[PBEsol+DMFT] FeNi₉Zn₂ in #123, at 7.5 gigapascals: max. long-lived d moment (PM state) = 2.285 μ_B, largest unscreened (instantaneous) d-shell local moment = 2.595 μ_B
[PBEsol] GaB₃P₂Sb₂ in #38: D(E) averaged from about 0.2 eV below to about 0.2 eV above EF = 0.161 states/eV per atom
[mBEEF] Mn₂Fe₃Al₄ in #164, at 8 gigapascals (remark: doubtful: the cells may be in different spin or electronic states, so their differences needn't come from the stated change): D(E) averaged from about 0.2 eV below to about 0.2 eV above EF = 0.561 states/eV per atom, spin polarisation near the Fermi level = -29.13 %, largest single-site spin moment (m_max) = 2.622 μ_B
[optB88-vdW] C₂H₆N₁₀S₂ in #2, under biaxial strain of +1% in the (001) plane, other dimensions fixed: theoretical direct band gap = 2.336 eV